Compound; Symmetry; Case; Method; Remark; Defect formation energy [eV]
hexagonal Zr₆FeGa₂; P6̄2m; neutral point defect V_Ga, 27-atom cell, μ_i = μ_i(pure element); HSE; doubtful: it includes the strain energy of another functional's geometry; 3.25
monoclinic PbSn₂ZnS₄; Cm; neutral point defect V_Sn (3-fold site), 32-atom cell, μ_i = μ_i(pure element); PET-OMAD-S (machine-learned potential); -; 1.58
InGa6P7; P1; neutral P vacancy (site 3 of 4), 28-atom cell, from the pure elements; r²SCAN; -; 3.97
orthorhombic Ca₂PtPdSn₄; Amm2; neutral point defect V_Pt, 32-atom cell, μ_i = μ_i(pure element); PET-OMAD-S (machine-learned potential); -; 2.03
cubic copper selenophosphate; P4̄3m; neutral point defect V_Se, 32-atom cell, μ_i = μ_i(pure element); HSE; doubtful: it includes the strain energy of another functional's geometry; 1.05
tetragonal Ca₂Ag₃AlSn₄; P4̄m2; neutral point defect V_Ca, 30-atom cell, μ_i = μ_i(pure element); GGA-PBEsol; -; 2.67
orthorhombic Y₂MnS₄; Cmc2₁; neutral point defect V_S (site 3 of 4), 28-atom cell, μ_i = μ_i(pure element); GGA-PBEsol; not the ground state; 3.75
trigonal ordered Ga₀.₅Al₀.₅Se₀.₈₇₅S₀.₁₂₅; P3m1; neutral point defect V_Ga (site 4 of 4), 48-atom cell, μ_i = μ_i(pure element); r2SCAN+D3(BJ); -; 2.04
monoclinic TiMoS₂Se₂; Pm; neutral point defect V_S (site 2 of 4), 24-atom cell, μ_i = μ_i(pure element); HSE; doubtful: it includes the strain energy of another functional's geometry; 3.57
SnGeSi6; P3m1; neutral Ge vacancy, 32-atom cell, from the pure elements; PET-OMat-S (machine-learned potential); -; 3.38
orthorhombic CsRbAuP; Ama2; neutral point defect Heᵢ, 32-atom cell, μ_i = μ_i(pure element); MS1; doubtful: it includes the strain energy of another functional's geometry; 0.55
ReMoS₂Te₂; Imm2; neutral sulfur on the rhenium site, pure-element reservoirs, 24-atom supercell; LAK; doubtful: it includes the strain energy of another functional's geometry; 3.25
orthorhombic CuSbSnS₄; Imma; neutral point defect Cuᵢ, 28-atom cell, μ_i = μ_i(pure element); GGA-PBEsol; -; 0.34
orthorhombic Ta₂Ir₂AlSb; Fdd2; neutral point defect Ta_Al, 24-atom cell, μ_i = μ_i(pure element); WC; doubtful: it includes the strain energy of another functional's geometry; 3.01
YZr2Ga9; P4/mmm; neutral Ga vacancy (site 3 of 4), 24-atom cell, from the pure elements; LDA; -; 0.86
alpha-FeMoO4; C2/m; neutral Fe interstitial, 24-atom cell, from the pure elements; GGA-PBEsol; -; 2.27
tetragonal K₂NaTiOF₅; I4mm; neutral point defect Na_K, 30-atom cell, μ_i = μ_i(pure element); MACE-MPA-0 (machine-learned potential); -; 0.68
tetragonal CaZrIr₂; P4/mmm; neutral point defect V_Ca, 32-atom cell, μ_i = μ_i(pure element); PET-OMat-S (machine-learned potential); -; 2.79
trigonal La₂AgIn₃; P3m1; neutral point defect V_La (site 2 of 2), 36-atom cell, μ_i = μ_i(pure element); HSE; doubtful: it includes the strain energy of another functional's geometry; 3.23
ordered Hf₀.₂₅Zr₀.₅Ti₀.₂₅S₂; -; neutral point defect V_S (site 8 of 8) in a sheet, 36-atom cell, μ_i = μ_i(pure element); vdW-DF2; doubtful: it includes the strain energy of another functional's geometry; 2.69
tetragonal Zr₃AgZn₂; P4/mmm; neutral point defect V_Zr (8-fold site), 24-atom cell, μ_i = μ_i(pure element); HSE; doubtful: it includes the strain energy of another functional's geometry; 1.87
tetragonal Pd₁₂Sn₃Bi; P4/mmm; neutral point defect Pd_Sn (site 2 of 2), 32-atom cell, μ_i = μ_i(pure element); MACE-MPA-0 (machine-learned potential); -; 1.94
trigonal TiTaNb; P3m1; neutral point defect Ta_Nb, 27-atom cell, μ_i = μ_i(pure element); GGA-PBEsol; -; 0.06
hexagonal Zr₄SnC₂Sb; P6̄m2; neutral point defect V_Zr (site 2 of 2), 32-atom cell, μ_i = μ_i(pure element); vdW-DF2; doubtful: it includes the strain energy of another functional's geometry; 3.08